DFT results

formula  space group  functional  remark  net magnetization [μB per atom]
MgMo2O4  Fd-3m  r2SCAN+U  -  0.00
MgBe2Ti4N6  R3m  r2SCAN  -  0.00
chalcopyrite cadmium tin diphosphide  -  r2SCAN  -  0.00
CsDyBi2Se5  Pnma, #62  r2SCAN+rVV10  4f moments left out  0.00
CaWO4  P2/c  r2SCAN  -  0.00
TiTa10Nb3C7  P3m1  r2SCAN  -  0.00
CuAlTeSe  Cc, #9  r2SCAN+rVV10  -  0.00
ZnPtF6  R-3, #148  r2SCAN  -  0.00
Cu3HfTa3O11  C2/c, #15  r2SCAN+U  -  0.00
Mg3Nb2O8  C2/m  r2SCAN  -  0.00
Ir4TeSe5  P2_12_12, #18  r2SCAN+rVV10  -  0.00
AgCuAl2Se4  I-42m, #121  HSE06  -  0.00